compound; symmetry; case; functional; remark; surface energy γ [J/m^2]
NaLiSe; F4̄3m, cubic; (110) surface plane, 13.8 Å thick film; GGA-PBEsol; doubtful: it includes the strain energy of another functional's geometry; 0.34